Simulation summary

When EuPtAl2Ge (space group I4mm) is calculated with r²SCAN, the Al 3p electron count per atom (filled states) is 2.0, the aluminum 3p band centre (filled states only, Fermi level at zero) is -3.91 eV, the Ge 4s electron count per atom (filled states) is 1.3, the germanium 4s band centre (filled states only, Fermi level at zero) is -8.83 eV, the Ge 4p electron count per atom (filled states) is 3.0 and the germanium 4p band centre (filled states only, Fermi level at zero) is -3.04 eV.